Te1 Y5 (space group P4/mmm), (110)-oriented surface, 10.7 Å thick layer; PBEsol; surface energy per unit area 0.90 J/m²
Ag2 Ca3 (space group P4/mbm), (101)-oriented surface, 11.4 Å thick layer; r²SCAN; surface energy per unit area 0.74 J/m²
Pb1 S1 Se1 Sn1 (space group Cm), (010)-oriented surface, 18.8 Å thick layer; r2SCAN+SOC (remark: doubtful: it includes the strain energy of another functional's geometry); surface energy per unit area 0.23 J/m²
ordered AgCl0.5Br0.5 (space group Fmm2), (100)-oriented surface, 5.6 Å thick layer; HSE06; surface energy per unit area 0.12 J/m²
Cd1 O3 Sn1 (space group R3c), (11-20)-oriented surface, 11.1 Å thick layer; PBEsol; surface energy per unit area 1.20 J/m²
Ti2VC3 (space group I4/mmm), (100) surface, 6.0 Å film; MACE-MPA-0 (machine-learned potential); surface energy per unit area 3.21 J/m²
Pt2Pd7 (space group P-31m), (11-20) surface, 9.5 Å film; HSE06 (remark: doubtful: it includes the strain energy of another functional's geometry); surface energy per unit area 1.58 J/m²
CaHfNi2 (space group P4/mmm), (110) surface, 9.1 Å film; r²SCAN; surface energy per unit area 1.21 J/m²
C1 N1 Sn2 Zr4 (space group P-3m1), (11-20)-oriented surface, 8.3 Å thick layer; PET-OMAD-S (machine-learned potential); surface energy per unit area 1.88 J/m²
Mn1 V10 (space group C2/m), (100)-oriented surface, 13.7 Å thick layer; PBEsol; surface energy per unit area 3.05 J/m²
Cu5 Ru1 Ti6 (space group Cmm2), (010)-oriented surface, 19.6 Å thick layer; LDA (remark: doubtful: it includes the strain energy of another functional's geometry); surface energy per unit area 2.22 J/m²
Ge1 O1 Se2 Sr1 (space group P2_12_12_1), (100)-oriented surface, 9.3 Å thick layer; r2SCAN+rVV10; surface energy per unit area 0.71 J/m²